DFT results

r²SCAN+D3(BJ)-ATM predicts that PtSeTe (P3m1, trigonal) has a mean atomic volume of 22.8 Å³ per atom.

GGA-PBEsol gives a neutral W vacancy in delta-WN (P-6m2) (36-atom cell) a mean outward displacement of first-shell atoms from the defect site of 0.042 Å and a greatest distance moved by any host atom of 0.145 Å.

In experiments on bulk Ti (P63/mmc), the band gap is 0 eV (a metal, no gap). LDA (VWN) gives α-titanium (0001) (P63/mmc, hexagonal) (20.9 Å thick) a calculated E_gap of 0.00 eV.

GGA-PBE gives Ga-site Sn in gallium(III) antimonide-I (1 out of 16) a lattice parameter along the a axis of 6.263 Å, a doped-site bond distance d_avg, averaged over the 4 nearest neighbours of 2.879 Å and a relative change in volume per atom of 2.179 %.